DFT results

Formula & Space group & System & Method & Remark & Result \\
\hline
alpha-quartz SiO2 & P3221 & interstitial O next to interstitial O, charge 0, spin 1, about C1 symmetry, nucleus: O with 1 O at 1.20 Å, part of the defect, 1.2 Å from the atom with the most spin & r²SCAN on HSE06 geometries & in a test radical the isotropic part was over 25% off the all-electron value & ¹⁷O A_iso -49.5 MHz; axial component of the ¹⁷O hyperfine tensor, (A∥ − A_iso)/2 43.6 MHz \\
theta-aluminum(III) oxide & C2/m & nitrogen at the oxygen position, charge 0, spin 1/2, on the O site with 3 Al at a mean 1.79 Å, about Cs symmetry, nucleus: O with 4 Al at 1.79 to 2.00 Å, 2.86 Å from the atom with the most spin, mean of 2 alike & r²SCAN on HSE06 geometries & in a test radical the isotropic part was over 25% off the all-electron value & ¹⁷O A_iso -0.97 MHz; axial component of the ¹⁷O hyperfine tensor, (A∥ − A_iso)/2 -1.37 MHz \\
m-hafnium(IV) oxide & - & ruthenium at the hafnium position, charge -3, spin 1/2, about C1 symmetry, nucleus: O with 3 Hf at 2.05 to 2.15 Å, 3.11 Å from the atom with the most spin & HSE06 & this charge is never the stable one & ¹⁷O A_iso -9.76 MHz; axial component of the ¹⁷O hyperfine tensor, (A∥ − A_iso)/2 -2.72 MHz; quadrupolar coupling constant χ of oxygen-17 -0.78 MHz; asymmetry of the EFG tensor 0.69; net spin within the atom's Voronoi cell 0.022 electrons; integrated s spin density inside the atomic PAW sphere 0.001 electrons \\
monoclinic zirconium(IV) oxide & - & zirconium self-interstitial, charge +3, spin 1/2, about C1 symmetry, nucleus: O with 4 Zr at 2.07 to 2.30 Å, 4.02 Å from the atom with the most spin & PBEsol on HSE06 geometries & - & ¹⁷O A_iso -0.11 MHz; axial component of the ¹⁷O hyperfine tensor, (A∥ − A_iso)/2 -2.30 MHz; quadrupolar coupling constant χ of oxygen-17 0.70 MHz; net spin within the atom's Voronoi cell 0.018 electrons \\
beta-gallium sesquioxide & - & oxygen self-interstitial, charge -1, spin 1/2, about Ci symmetry, nucleus: O with 3 Ga at 1.87 to 1.93 Å and 1 O at 2.13 Å, 2.13 Å from the atom with the most spin, mean of 2 alike & PBEsol on HSE06 geometries & this charge is never the stable one & ¹⁷O A_iso -42.2 MHz; axial component of the ¹⁷O hyperfine tensor, (A∥ − A_iso)/2 -33.4 MHz; quadrupolar coupling constant χ of oxygen-17 2.59 MHz; net spin within the atom's Voronoi cell 0.196 electrons \\